Simulation summary

[RPBE on rescaled rev-vdW-DF2 geometries] Ag_Si in ScSi(010) (Sc-terminated, site depth 5.4 Å), axes c < a < b (remark: the same calculation in rev-vdW-DF2 missed its lab check on pure metals): substitution energy (Ag taken from solid Ag, Si returned to solid Si) = 1.71 eV